When Si nitride Si-N bond cleavage by H<sub>2</sub>F<sub>3</sub>⁻ (Si(NHSiH<sub>3</sub>)F<sub>2</sub>-NHSiH<sub>3</sub> cluster, aqueous phase) (with 3 extra explicit water molecules and 1 M etchant, via an associative route) is calculated with ωB97M-V/SMD//B3LYP-D4 (remark: this method missed its lab check), the electronic energy of the reactant complex relative to the separated reactants is -30.2 kJ/mol, the electronic energy of the first transition state relative to the separated reactants (Si-F forms and H transfer) is -26.2 kJ/mol, the electronic energy of the first intermediate relative to the separated reactants (adduct) is -67.7 kJ/mol, the electronic energy of the second transition state relative to the separated reactants (2 H transfers) is -61.2 kJ/mol, the electronic energy of the second intermediate relative to the separated reactants (adduct) is -88.1 kJ/mol and the electronic energy of the third transition state relative to the separated reactants (Si-F forms and H transfer) is -71.9 kJ/mol.

When the aqueous cleavage of the Si-Si bond of Si(OH)-Si at a corner of a ten-atom cage cut from silicon and capped with H, as on a (111) face (a cluster model of silicon) by F⁻ with NH4⁺ (3 further explicit waters, etchant at 1 mol/L, its parts already together, associative path) is calculated with ωB97M-V/SMD//B3LYP-D4 (remark: this method missed its lab check), the electronic energy of the reactant complex relative to the separated reactants is -50.0 kJ/mol, the electronic energy of the first transition state relative to the separated reactants (Si-F forms) is -22.6 kJ/mol, the electronic energy of the first intermediate relative to the separated reactants (adduct) is -33.6 kJ/mol, the electronic energy of the second intermediate relative to the separated reactants (with the bond broken and a new group on the center) is -20.3 kJ/mol, the electronic energy of the third transition state relative to the separated reactants (H transfer) is 16.7 kJ/mol and the electronic energy of the product complex relative to the separated reactants is -97.9 kJ/mol.

When Si–O bond cleavage in SiF<sub>3</sub>-OSi(OH)<sub>3</sub> (a cluster model of SiO<sub>2</sub>) by F⁻ in aqueous solution (with 4 extra explicit water molecules and 1 M etchant, via an associative route) is calculated with ωB97M-V/SMD//B3LYP-D4 (remark: this method missed its lab check), the electronic energy of the reactant complex relative to the separated reactants is -69.3 kJ/mol, the electronic energy of the first transition state relative to the separated reactants (Si-F forms) is -72.6 kJ/mol, the electronic energy of the first intermediate relative to the separated reactants (adduct) is -124.7 kJ/mol, the electronic energy of the second transition state relative to the separated reactants (Si-O forms) is -106.0 kJ/mol, the electronic energy of the second intermediate relative to the separated reactants (adduct) is -130.3 kJ/mol and the electronic energy of the third transition state relative to the separated reactants (2 H transfers) is -86.9 kJ/mol.

We ran ωB97M-V/SMD//B3LYP-D4 on the aqueous cleavage of the Si-Si bond of Si(OH)3-Si(SiH3)(GeH3)2 (a cluster model of SiGe) by OH⁻ (3 further explicit waters, etchant at 1 mol/L, associative path) (remark: this method missed its lab check) and found that its electronic energy of the reactant complex relative to the separated reactants is -102.6 kJ/mol, its electronic energy of the first transition state relative to the separated reactants (Si-O forms and H transfer) is -47.6 kJ/mol, its electronic energy of the first intermediate relative to the separated reactants (adduct) is -80.3 kJ/mol, its electronic energy of the second transition state relative to the separated reactants (Si-Si breaks) is -83.4 kJ/mol, its electronic energy of the second intermediate relative to the separated reactants (with the bond broken and a new group on the center) is -135.7 kJ/mol and its electronic energy of the third transition state relative to the separated reactants (H transfer) is -95.6 kJ/mol.

We ran ωB97M-V/SMD//B3LYP-D4 on the aqueous cleavage of the Si-O bond of SiF-O at a bridgehead of the cage Si(OSiH2O)3SiH (a cluster model of SiO2) by F⁻ (with 3 extra explicit water molecules and 1 M etchant, via an associative route) (remark: this method missed its lab check) and found that its electronic energy of the reactant complex relative to the separated reactants is -26.1 kJ/mol, its electronic energy of the first transition state relative to the separated reactants (Si-F forms) is -24.7 kJ/mol, its electronic energy of the intermediate relative to the separated reactants (adduct) is -68.9 kJ/mol, its electronic energy of the second transition state relative to the separated reactants (Si-O breaks) is -26.9 kJ/mol and its electronic energy of the product complex relative to the separated reactants is -85.9 kJ/mol.

We ran ωB97M-V/SMD//B3LYP-D4 on the aqueous cleavage of the Ge-Si bond of Ge(OH)F2-SiH3 (a cluster model of SiGe) by OH⁻ (3 further explicit waters, etchant at 1 mol/L, associative path) (remark: this method missed its lab check) and found that its electronic energy of the reactant complex relative to the separated reactants is -81.2 kJ/mol, its electronic energy of the first transition state relative to the separated reactants (Ge-O forms and H transfer) is -61.1 kJ/mol, its electronic energy of the intermediate relative to the separated reactants (adduct) is -134.5 kJ/mol, its electronic energy of the second transition state relative to the separated reactants (Ge-Si breaks and H transfer) is 28.7 kJ/mol and its electronic energy of the product complex relative to the separated reactants is -156.3 kJ/mol.

When the SiH-Si bond at a vertex of a ten-atom silicon cage with H caps, as on Si(111), under aqueous H<sub>2</sub>O<sub>2</sub>/HF oxidation (1 mol dm⁻³ preassociated etchant, 3 further water molecules treated explicitly, oxidation in one elementary step) is calculated with ωB97M-V/SMD//B3LYP-D4 (remark: this method missed its lab check), the electronic energy of the reactant complex relative to the separated reactants is -24.9 kJ/mol, the electronic energy of the transition state relative to the separated reactants (2 Si-O bonds form, Si-Si breaks, O-O breaks and 4 H transfers) is 86.3 kJ/mol and the electronic energy of the product complex relative to the separated reactants is -494.9 kJ/mol.

We ran ωB97M-V/SMD//B3LYP-D4 on the aqueous-phase oxidation of GeH<sub>2</sub>(OH)-SiH<sub>3</sub> (a cluster representing SiGe) at the Ge-Si bond by the ClO⁻ ion (extra explicit H2O: 3, etchant: 1 mol/L, reaction type: multistep oxidation) (remark: this method missed its lab check) and found that its electronic energy of the reactant complex relative to the separated reactants is -41.8 kJ/mol, its electronic energy of the intermediate relative to the separated reactants (adduct) is -36.5 kJ/mol, its electronic energy of the second transition state relative to the separated reactants (Si-O forms, Ge-Si breaks and O-Cl breaks) is -22.8 kJ/mol and its electronic energy of the product complex relative to the separated reactants is -489.7 kJ/mol.

When the aqueous cleavage of the Si-O bond of Si(CH2Cl)(CH3)2-OSiH3 (a cluster model of a silylated oxide or low-k film) by water (3 further explicit waters, in pure water, associative path) is calculated with ωB97M-V/SMD//B3LYP-D4 (remark: this method missed its lab check), the electronic energy of the reactant complex relative to the separated reactants is -25.5 kJ/mol, the electronic energy of the first transition state relative to the separated reactants (Si-O forms) is 73.2 kJ/mol, the electronic energy of the first intermediate relative to the separated reactants (adduct) is 69.1 kJ/mol, the electronic energy of the second transition state relative to the separated reactants (H transfer) is 76.2 kJ/mol, the electronic energy of the second intermediate relative to the separated reactants (adduct) is 75.0 kJ/mol and the electronic energy of the third transition state relative to the separated reactants (Si-O breaks and 2 H transfers) is 84.5 kJ/mol.

When Si nitride Si-N bond cleavage by HF<sub>2</sub>⁻ (Si(OH)<sub>3</sub>-NHSiH<sub>3</sub> cluster, aqueous phase) (with 4 extra explicit water molecules and 1 M etchant, via an associative route) is calculated with ωB97M-V/SMD//B3LYP-D4 (remark: this method missed its lab check), the electronic energy of the reactant complex relative to the separated reactants is -44.3 kJ/mol, the electronic energy of the first transition state relative to the separated reactants (Si-F forms and H transfer) is -20.1 kJ/mol, the electronic energy of the first intermediate relative to the separated reactants (adduct) is -43.6 kJ/mol, the electronic energy of the second transition state relative to the separated reactants (H transfer) is -22.8 kJ/mol, the electronic energy of the second intermediate relative to the separated reactants (adduct) is -84.0 kJ/mol and the electronic energy of the third transition state relative to the separated reactants (Si-N breaks) is -72.0 kJ/mol.

When the attack of HF<sub>2</sub>⁻, accompanied by NH<sub>4</sub>⁺, that cleaves the Si–Ge bond of Si(OH)<sub>3</sub>-GeH<sub>3</sub> (a molecular model of SiGe) in water (extra explicit H2O: 3, etchant: 1 mol/L, preassociated, mechanism: associative) is calculated with ωB97M-V/SMD//B3LYP-D4 (remark: this method missed its lab check), the electronic energy of the reactant complex relative to the separated reactants is -53.6 kJ/mol, the electronic energy of the first transition state relative to the separated reactants (Si-F forms) is -25.6 kJ/mol, the electronic energy of the first intermediate relative to the separated reactants (adduct) is -37.4 kJ/mol, the electronic energy of the second transition state relative to the separated reactants (Si-Ge breaks) is -19.7 kJ/mol, the electronic energy of the second intermediate relative to the separated reactants (with the bond broken and a new group on the center) is -29.6 kJ/mol and the electronic energy of the third transition state relative to the separated reactants (2 H transfers) is -13.1 kJ/mol.

When the splitting of the Ge–Ge bond of the SiGe model cluster Ge(SiH<sub>3</sub>)<sub>2</sub>(OH)-GeH<sub>3</sub> in water with HF<sub>2</sub>⁻ as the etching species (3 more waters included explicitly, 1 mol dm⁻³ etchant, proceeds directly with no adduct) is calculated with ωB97M-V/SMD//B3LYP-D4 (remark: this method missed its lab check), the electronic energy of the reactant complex relative to the separated reactants is -43.7 kJ/mol, the electronic energy of the intermediate relative to the separated reactants (with the bond broken and a new group on the center) is 53.1 kJ/mol and the electronic energy of the second transition state relative to the separated reactants (H transfer) is 70.6 kJ/mol.

When the aqueous cleavage of the Si-C bond of SiF3-CH=CH2 (a cluster model of a low-k film, as made or after a plasma) by acid hydrolysis with H3O⁺ (3 further explicit waters, etchant at 1 mol/L, associative path) is calculated with ωB97M-V/SMD//B3LYP-D4 (remark: this method missed its lab check; probably too high, as the hydronium must stay beside the bond), the electronic energy of the reactant complex relative to the separated reactants is -20.4 kJ/mol, the electronic energy of the intermediate relative to the separated reactants (adduct) is -14.8 kJ/mol, the electronic energy of the second transition state relative to the separated reactants (Si-O forms, Si-C breaks and 2 H transfers) is 85.0 kJ/mol and the electronic energy of the product complex relative to the separated reactants is -93.3 kJ/mol.

When the aqueous cleavage of the Si-H bond of Si(OSiH3)3-H (a cluster model of silicon's native oxide) by HF with acetic acid (3 further explicit waters, etchant at 1 mol/L, its parts already together, associative path) is calculated with ωB97M-V/SMD//B3LYP-D4 (remark: this method missed its lab check), the electronic energy of the reactant complex relative to the separated reactants is -32.3 kJ/mol.

When the cleavage of the Si–Br bond in the Si(SiH<sub>3</sub>)<sub>3</sub>–Br cluster model of halogen-etched silicon by HF<sub>2</sub>⁻ in aqueous solution (1 extra explicit H2O, 1 M etchant, associative mechanism) is calculated with ωB97M-V/SMD//B3LYP-D4 (remark: this method missed its lab check; with so few waters the separated reactants lie too high, so the etchant seems too reactive), the electronic energy of the reactant complex relative to the separated reactants is -24.5 kJ/mol, the electronic energy of the intermediate relative to the separated reactants (adduct) is -72.3 kJ/mol and the electronic energy of the product complex relative to the separated reactants is -96.0 kJ/mol.

We ran ωB97M-V/SMD//B3LYP-D4 on the aqueous cleavage of the Al-N bond of Al(OH)2(H2O)-NH2 (a cluster model of AlN) by water (3 further explicit waters, in pure water, hydrolysis) (remark: this method missed its lab check; includes the metal's uptake of water; the metal may hold too few waters) and found that its electronic energy of the reactant complex relative to the separated reactants is -55.1 kJ/mol, its electronic energy of the transition state relative to the separated reactants (Al-N breaks) is -9.5 kJ/mol and its electronic energy of the product complex relative to the separated reactants is -60.4 kJ/mol.